First-principles data

diamond-cubic Ge (Fd-3m), Au on Ge's site, at the measured lattice, charge -2, spin 1/2, about Cs symmetry, nucleus: Ge with 4 Ge at 2.45 to 2.46 Å, 6.03 Å from the atom with the most spin, mean of 2 alike by DD-PBE0 on HSE06 geometries (remark: sensitive to the k-mesh; the isotropic part lacks core polarization) → ⁷³Ge Fermi contact hyperfine interaction -14.5 MHz, anisotropic ⁷³Ge hyperfine coupling constant b (A∥ = a + 2b) -1.83 MHz